Computed values

| Compound | Symmetry | Case | Functional | Remark | Result |
|---|---|---|---|---|---|
| Ba3Ir2O9 | R-3m | (0001) surface plane | r²SCAN | - | surface energy 0.44 J/m² |
| InGaBi2 | I-42d | (1 0 2) surface plane | RPBE | on (102), C next to Ga, O to Bi and Ga | DFT-RPBE transition state energy for dissociative chemisorption of CO2 1.78 eV |
| CaNdMnTiO6 | Pc | - | HSE06, on the structure from r2SCAN+U, of the electrons alone, at long wavelengths | - | birefringence 0.070; RI 2.237 |
| Fe3P | I-4 | - | r²SCAN | - | V/N 11.4 A^3/atom |